Formula & Case & Theory & Remark & Result \\
\hline
non-crystalline Si3N4 with 4.3 surface NH2 and 4.3 surface NH per square nanometer & PCl3 adsorbed, 1.16 nm² supercell, gas pressure 10 Pa & transition-state theory on HSE06-D3(BJ)//r2SCAN+rVV10 & not checked against measurements; one patch of a glass that a learned potential made; the adsorbed molecule has a nearly broken bond; the slab has a lower form & log10 of the equilibrium site occupancy (fraction of sites) by the intact molecule at 250 °C, neglecting reactions -3.4 \\
bare Cu(111) surface & H2 adsorbed, 0.88 nm² supercell, gas pressure 10 Pa & transition-state theory on r2SCAN+rVV10 & - & log10 of the equilibrium site occupancy (fraction of sites) by the intact molecule at 250 °C, neglecting reactions -6.6 \\
methylated amorphous SiO2 (a model of SiOCH), with 2.8 Si-CH3 and 1.4 OH per nm² & GeCl4 adsorbed, 1.45 nm² cell, gas at 10 Pa & transition-state theory on optB88-vdW//r2SCAN+rVV10 & not checked against measurements; one patch of a glass that a learned potential made; the slab may have a lower form & log10 of the equilibrium site occupancy (fraction of sites) by the intact molecule at 250 °C, neglecting reactions -6.7 \\
bare W(110) surface & HfCl4 adsorbed on a full inhibitor layer of 1,3-diisopropylimidazol-2-ylidene (bound by IiPr → C9H15N2* + ½ H2; 1.3 per nm²), less one molecule per cell,, 1.48 nm² supercell, gas pressure 10 Pa & transition-state theory on optB88-vdW//r2SCAN+rVV10 & not checked against measurements; with estimated vibrations & log10 of the equilibrium site occupancy (fraction of sites) by the intact molecule at 250 °C, neglecting reactions 0.0 \\
bare Ru(0001) surface & tricarbonyl(trimethylenemethane)ruthenium adsorbed on a full inhibitor layer of aniline (bound by aniline → C6H6N* + ½ H2; 1.9 per nm²), 1.57 nm² supercell, gas pressure 10 Pa & transition-state theory on r2SCAN+rVV10 & not checked against measurements; with estimated vibrations & log10 of the equilibrium site occupancy (fraction of sites) by the intact molecule at 250 °C, neglecting reactions 0.0 \\
bare Mo(110) surface & bis(ethylcyclopentadienyl)ruthenium adsorbed on a full inhibitor layer of trimethoxy(propyl)silane (bound by Si(nPr)(OMe)3 → SiC5H13O2* + CH2O* + ½ H2; 2.0 per nm²), 1.54 nm² supercell, gas pressure 10 Pa & transition-state theory on optB88-vdW//r2SCAN+rVV10 & not checked against measurements; with estimated vibrations & log10 of the equilibrium site occupancy (fraction of sites) by the intact molecule at 250 °C, neglecting reactions -5.8 \\
amorphous WO3, OH coverage 4.1 nm⁻² (native WOx model) & MoO2Cl2 adsorbed on a full inhibitor layer of bis(dimethylamino)dimethylsilane (bound by SiMe2(NMe2)2 + 2 H* → SiC4H13N* + C2H7N; 2.0 per nm²), 1.46 nm² supercell, gas pressure 10 Pa & transition-state theory on ωB97M-V//r2SCAN+rVV10 & not checked against measurements; one patch of a glass that a learned potential made; other bonds change too; with estimated vibrations & log10 of the equilibrium site occupancy (fraction of sites) by the intact molecule at 400 °C, neglecting reactions -7.0 \\
clean TiN(100) surface & 1-octanethiol adsorbed, 1.78 nm² supercell, gas pressure 10 Pa & transition-state theory on optB88-vdW//r2SCAN+rVV10 & not checked against measurements & log10 of the equilibrium site occupancy (fraction of sites) by the intact molecule at 250 °C, neglecting reactions -0.9 \\
a-Al2O3 (7.2 OH/nm²) & bis(ethylbenzene)molybdenum adsorbed on a full inhibitor layer of (dimethylamino)trimethylsilane (bound by SiMe3(NMe2) + H* → SiC3H9* + C2H7N; 2.7 per nm²), 1.11 nm² supercell, gas pressure 10 Pa & transition-state theory on rev-vdW-DF2//r2SCAN+rVV10 & not checked against measurements; crowded by its periodic images; one patch of a glass that a learned potential made; the slab has a lower form; with estimated vibrations & log10 of the equilibrium site occupancy (fraction of sites) by the intact molecule at 250 °C, neglecting reactions -8.1 \\
aminated (001) surface of monoclinic HfO2 with bridging NH2 and OH densities of 3.8 and 3.8 nm⁻², respectively & aniline adsorbed, 1.06 nm² supercell, gas pressure 10 Pa & transition-state theory on ωB97M-V//r2SCAN+rVV10 & not checked against measurements; the slab has a lower form & log10 of the equilibrium site occupancy (fraction of sites) by the intact molecule at 250 °C, neglecting reactions -4.0 \\
a-TiO2 (4.1 OH/nm²) & HfCl4 adsorbed on a full inhibitor layer of aniline (bound by aniline + OH* → C6H6N* + H2O; 2.7 per nm²), 1.46 nm² supercell, gas pressure 10 Pa & transition-state theory on rev-vdW-DF2//r2SCAN+rVV10 & not checked against measurements; one patch of a glass that a learned potential made; with estimated vibrations & log10 of the equilibrium site occupancy (fraction of sites) by the intact molecule at 250 °C, neglecting reactions 0.0 \\